harmonic transition-state theory on RPBE//rev-vdW-DF2 gives the reaction RuOF4* → RuF4* + O* on Ru(0001) (remark: the saddle has no imaginary mode on a rigid slab) a log10 of the forward rate constant in s⁻¹ (200 °C) of 12.3, a log10 of the forward rate constant in s⁻¹ (300 °C) of 12.4, a log10 of the forward rate constant in s⁻¹ (400 °C) of 12.5, a log10 of the backward rate constant in s⁻¹ (300 °C, per site at unit coverages) of 6.5 and a log10 of the reaction probability per collision from the gas (300 °C) of 0.0.
harmonic transition-state theory on r2SCAN+rVV10//rev-vdW-DF2 predicts that COOH* dissociation into CO* and OH* on the N/Ti-terminated TiN(100) surface (remark: the same calculation in rev-vdW-DF2 missed its lab check on barriers; the saddle is mainly another motion than the bond's breaking) has a log10 of the forward rate constant in s⁻¹ (200 °C) of 8.6, a log10 of the forward rate constant in s⁻¹ (300 °C) of 9.3, a log10 of the forward rate constant in s⁻¹ (400 °C) of 9.8 and a log10 of the backward rate constant in s⁻¹ (300 °C, per site at unit coverages) of 3.3.
harmonic transition-state theory on r2SCAN+rVV10//rev-vdW-DF2 predicts that the reaction cyclo[CH(SiCl)CHCHCHCH]* → (Cp)* + SiCl* on Si-terminated TiSi(210) (axes b < c < a) (remark: the same calculation in rev-vdW-DF2 missed its lab check on barriers; the saddle has no imaginary mode on a rigid slab) has a log10 of the forward rate constant in s⁻¹ (200 °C) of 6.7, a log10 of the forward rate constant in s⁻¹ (300 °C) of 7.6, a log10 of the forward rate constant in s⁻¹ (400 °C) of 8.2 and a log10 of the backward rate constant in s⁻¹ (300 °C, per site at unit coverages) of 7.2.
harmonic transition-state theory on r2SCAN+rVV10//rev-vdW-DF2 gives the reaction MoCp2Cl2* + Si(CH3)3* → MoCp2Cl* + SiCl(CH3)3* on Mo(110) (remark: the same calculation in rev-vdW-DF2 missed its lab check on barriers; the barrier may be far too high, as the path may not begin at the reactant's lowest pose) a log10 of the forward rate constant in s⁻¹ (200 °C, per site at unit coverages) of -18.9, a log10 of the forward rate constant in s⁻¹ (300 °C, per site at unit coverages) of -13.2, a log10 of the forward rate constant in s⁻¹ (400 °C, per site at unit coverages) of -9.3 and a log10 of the backward rate constant in s⁻¹ (300 °C, per site at unit coverages) of -28.6.